amorphous SiO2 with 4.1 OH per nm², bis(acetylacetonato)dicarbonylruthenium adsorbed on a full inhibitor layer of bis(dimethylamino)dimethylsilane (bound by SiMe2(NMe2)2 + H* → SiC4H12N* + C2H7N; 2.1 per nm²), 1.45 nm² cell, gas at 10 Pa | transition-state theory on HSE06-D3(BJ)//r2SCAN+rVV10 (remark: not checked against measurements; one patch of a glass that a learned potential made; the slab has a lower form; with estimated vibrations) | lg θ$_{eq}$ for molecular adsorption at 250 °C, with no reactions considered: -7.6
clean W(110), tetrakis(ethylmethylamido)hafnium adsorbed on a full inhibitor layer of pyridine (bound by pyridine → C5H4N* + ½ H2; 4.7 per nm²), less one molecule per cell,, 1.48 nm² cell, gas at 10 Pa | transition-state theory on rev-vdW-DF2//r2SCAN+rVV10 (remark: not checked against measurements; with estimated vibrations) | lg θ$_{eq}$ for molecular adsorption at 250 °C, with no reactions considered: -8.5
a-Si$_3$N$_4$ with 4.3 NH$_2$/nm² and 4.3 NH/nm², MoCl5 adsorbed on a full inhibitor layer of CF3COOH (bound by CF3COOH + NH2* → C2O2F3* + NH3; 3.4 per nm²), less one molecule per cell,, 1.16 nm² cell, gas at 10 Pa | transition-state theory on optB88-vdW//r2SCAN+rVV10 (remark: not checked against measurements; one patch of a glass that a learned potential made; the slab has a lower form; with estimated vibrations) | lg θ$_{eq}$ for molecular adsorption at 400 °C, with no reactions considered: -5.0
non-crystalline HfO$_2$ with 6.7 surface OH groups per square nanometer, bis(cyclopentadienyl)dimethylhafnium adsorbed on a full inhibitor layer of bis(dimethylamino)dimethylsilane (bound by SiMe2(NMe2)2 + H* → SiC4H12N* + C2H7N; 1.7 per nm²), 1.19 nm² cell, gas at 10 Pa | transition-state theory on rev-vdW-DF2//r2SCAN+rVV10 (remark: not checked against measurements; one patch of a glass that a learned potential made; with estimated vibrations) | lg θ$_{eq}$ for molecular adsorption at 250 °C, with no reactions considered: -9.7
non-crystalline Al$_2$O$_3$ with 7.2 surface OH groups per square nanometer, Mo(CO)6 adsorbed on a full inhibitor layer of CF3COOH (bound by CF3COOH + OH* → C2O2F3* + H2O; 3.6 per nm²), less one molecule per cell,, 1.11 nm² cell, gas at 10 Pa | transition-state theory on rev-vdW-DF2//r2SCAN+rVV10 (remark: not checked against measurements; one patch of a glass that a learned potential made; the slab has a lower form; with estimated vibrations) | lg θ$_{eq}$ for molecular adsorption at 250 °C, with no reactions considered: -5.5
clean Ru(0001), RuO4 adsorbed on a full inhibitor layer of C6H6 (bound by C6H6 → C6H6*; 2.5 per nm²), 1.57 nm² cell, gas at 10 Pa | transition-state theory on rev-vdW-DF2//r2SCAN+rVV10 (remark: not checked against measurements; with estimated vibrations) | lg θ$_{eq}$ for molecular adsorption at 250 °C, with no reactions considered: 0.0